Crystal  Symmetry  System  Method  Remark  Result
SrMn3(PO4)3  Imma  (011) surface, ending in half a plane of MnO4 over 2 Mn, from the bulk band edges  r2SCAN+U  -  electron affinity 5.42 eV
MgNb₃O₈(010)  Cm  top layer MgNb₃O₈, then MgNb₃O₈  DFT-r2SCAN  -  surface energy 0.83 J/m2
SrCu₂GeSe₄  Ama2  Va_Se, 4b site (0.25, 0.39, 0.26), under growth conditions most favorable to the defect  r2SCAN with HSE06 band edges  further charges may be stable  formation energy with Fermi level at valence band top (charge 0) 1.24 eV
Ba₂CrO₄(100)  Pnma  top layer Ba, then 3 O, Cr and BaO, from the bulk band edges  r2SCAN+U  -  ionization energy 3.27 eV
cubic CsGeBr3  Pm-3m  (310) surface, ending in half a plane of CsGeBr over 2 Br, from the bulk band edges  DFT-HSE06  -  electron affinity 3.34 eV
BaMnP2O7  P-1  (001) surface, ending in BaO over PO2  r2SCAN+U  -  moment within spheres of topmost atoms (Mn) 4.14 μB
LiTaF6  R-3  interstitial F, in the growth that favours it most  r2SCAN with HSE06 band edges  -  formation energy with Fermi level at valence band top (charge +1) 0.47 eV; formation energy with Fermi level at valence band top (charge 0) 1.91 eV; formation energy with Fermi level at valence band top (charge -1) 5.19 eV
Cs2Li2GeO4  P-1  (001) surface, ending in Cs over O, from the bulk band edges  DFT-HSE06  -  ionization energy 3.92 eV
CuHg₂AlS₄  I4̄  Va_Cu×, at the Cu-rich extreme  DFT-r2SCAN  -  unrelaxed formation energy 1.06 eV
Zn₀.₃₇₅Mg₀.₆₂₅SiN₂  Pna2₁  randomly substituted solid solution  DFT-r2SCAN  -  volume 10.5 Å³/atom
WAl₁₂(110)  Im3̄  top layer 2 Al, then 2 Al and Al and, on the other side, top layer 2 Al, then 2 Al and 2 Al  DFT-r2SCAN  -  mean surface energy 1.32 J/m²; mean tensile surface stress averaged over directions 0.8 N/m
Gd₂Cu₂Cd(201)  P4/mbm  top layer Cu, then Gd  DFT-r2SCAN  -  tensile surface stress averaged over directions 0.7 N/m